crystal, space group, case, theory, remark, result
Mo2AsS2, P-1, -, GGA-PBEsol, -, density of states within about 0.4 eV of the Fermi level 0.379 states/eV per atom
NiRuScSi2, I-4m2, -, GGA-PBEsol, -, density of states within about 0.4 eV of the Fermi level 0.475 states/eV per atom
Cs2TaI6, Fm-3m, "Se substituting for I, 1 in 24", DFT-LDA, -, density of states within about 0.4 eV of the Fermi level 0.647 states/eV per atom
2H-niobium(IV) sulfide, P63/mmc, "germanium-for-sulfur substitution, with 6.25% germanium", GFN1-xTB (tight binding), -, density of states within about 0.4 eV of the Fermi level 0.834 states/eV per atom
AlIn2N2P, Pm, -, DFT-LDA, -, density of states within about 0.4 eV of the Fermi level 0.061 states/eV per atom
Sn2CoZr6, P-62m, "neutral zirconium-on-tin antisite, 27-atom simulation cell", DFT-LDA, -, density of states within about 0.4 eV of the Fermi level 1.052 states/eV per atom
Pt2Co7Mn3, Pm, "iron-for-cobalt substitution (site 2 of 4), 1 out of 14", GGA-PBEsol, doubtful, density of states within about 0.4 eV of the Fermi level 1.313 states/eV per atom; spin polarisation near the Fermi level 46.07 %; net spin moment of the cell 3.967 μB; largest spin moment on one atom 2.776 μB
NbMo3S7Se, Pm, -, r²SCAN, doubtful, density of states within about 0.4 eV of the Fermi level 0.255 states/eV per atom
TiCu2AgS4, I-42m, -, r²SCAN, -, density of states within about 0.4 eV of the Fermi level 0.657 states/eV per atom
InRuZr6, R-3, -, GGA-PBEsol, -, density of states within about 0.4 eV of the Fermi level 1.007 states/eV per atom
AgPd3Ca2As4, P-4m2, "cadmium-for-silver substitution, 1 out of 4", GGA-PBEsol, -, density of states within about 0.4 eV of the Fermi level 0.342 states/eV per atom
CoFeSb4, P2/m, "neutral iron-on-cobalt antisite, 24-atom simulation cell", GGA-PBEsol, -, density of states within about 0.4 eV of the Fermi level 0.622 states/eV per atom; spin polarisation near the Fermi level -15.25 %; net spin moment of the cell 2.598 μB; largest spin moment on one atom 0.740 μB
AlPdPt6, P4/mmm, -, WC, -, density of states within about 0.4 eV of the Fermi level 0.939 states/eV per atom
Al3Ga2RuSc3, P31m, -, HSE, -, density of states within about 0.4 eV of the Fermi level 0.407 states/eV per atom
V6WO12, R-3, "neutral O vacancy (4-fold site), 38-atom cell", r²SCAN, -, density of states within about 0.4 eV of the Fermi level 0.310 states/eV per atom; spin polarisation near the Fermi level 88.82 %; net spin moment of the cell 24 μB; largest spin moment on one atom 1.643 μB
InZr3N2, P63/mmc, -, GGA-PBEsol, -, density of states within about 0.4 eV of the Fermi level 0.482 states/eV per atom
GaNb5Sb2, C2/c, "silicon-for-gallium substitution, 1 out of 4", SG4, -, density of states within about 0.4 eV of the Fermi level 0.583 states/eV per atom
L12 Ni3Ge, Pm-3m, "Si substituting for Ge, 1 in 8", GGA-PBEsol, -, density of states within about 0.4 eV of the Fermi level 0.676 states/eV per atom
Al3ZnBa, I4mm, "tin-for-aluminum substitution (5-fold site), 1 out of 15", r²SCAN+SOC, -, density of states within about 0.4 eV of the Fermi level 0.316 states/eV per atom
Zn8LaMg4, C2/m, "manganese-for-magnesium substitution, 1 out of 8", HSE, -, density of states within about 0.4 eV of the Fermi level 0.254 states/eV per atom; spin polarisation near the Fermi level -5.15 %; net spin moment of the cell 4.624 μB; largest spin moment on one atom 4.537 μB
Zr2InGa2, P4/mbm, -, DFT-LDA, -, density of states within about 0.4 eV of the Fermi level 0.479 states/eV per atom
Sr2Pt2Sn, P-1, -, vdW-DF-C09, -, density of states within about 0.4 eV of the Fermi level 0.484 states/eV per atom
TiPt2Se3Te3, P3m1, "Cl substituting for Te (site 3 of 3), 1 in 12", r²SCAN+rVV10, "doubtful: the cells may be in different spin or electronic states, so their differences needn't come from the stated change", density of states within about 0.4 eV of the Fermi level 0.364 states/eV per atom; spin polarisation near the Fermi level 31.26 %; net spin moment of the cell 1.418 μB; largest spin moment on one atom 0.544 μB
CoV3Ta2, R-3m, "niobium-for-vanadium substitution, 1 out of 12", DFT-LDA, -, density of states within about 0.4 eV of the Fermi level 1.125 states/eV per atom